{"compound": "NiFeB2", "space_group": "Amm2", "system": "neutral missing B atom (site 1 of 2), supercell of 24 atoms", "method": "PBEsol", "maximum host-atom displacement [Å]": 0.080}
{"compound": "ZnCd4S3Se2(100)", "space_group": "Imm2", "system": "4.1 Å thick", "method": "PBEsol", "ionisation energy [eV]": 5.92}
{"compound": "yttrium tantalate(001)", "space_group": "P2_1", "system": "16.1 Å thick", "method": "MACE-MPA-0+D3(BJ) (machine-learned potential)", "surface formation energy [J m⁻²]": 2.12}
{"compound": "RuMo", "space_group": "P-6m2", "system": "at a (0001) biaxial strain of +1.2%", "method": "r2SCAN", "D(E) averaged from about 0.4 eV below to about 0.4 eV above E_F [states/eV per atom]": 0.905}
{"compound": "ScBiSb2Te6", "system": "sheet", "method": "LDA", "remark": "doubtful", "ionisation energy [eV]": 5.06}
{"compound": "In2NP", "space_group": "P3m1", "system": "N-site C, 1 in every 9 substituted", "method": "PBE", "remark": "doubtful", "net μ_spin per cell [μ_B]": 0.193, "maximum atom-resolved spin moment [μ_B]": 0.016}
{"compound": "Ga4Al3As7", "space_group": "Cm", "system": "Hg substituting for Ga (site 3 of 4), 1 in 12", "method": "PW91", "theoretical largest E_g near the Fermi energy [eV]": 0.533, "theoretical electronic gap between occupied and empty levels [eV]": 0.000}
{"compound": "Ca2AuAs", "space_group": "Immm", "system": "Na substituting for Ca, under -3% of biaxial strain in the (110) plane (on the ordered crystal's own axes), 12.5% Na", "method": "PBEsol", "theoretical electronic gap between occupied and empty levels [eV]": 0.000}